First-principles data

According to PBE+D3(BJ), cubic stannic sulfide in Fd-3m has an energy relative to the P63mc phase of 4.56 meV per atom.
At the PBE level, 3C-SiC in F-43m shows an energy relative to the P63mc phase of 0.48 meV per atom.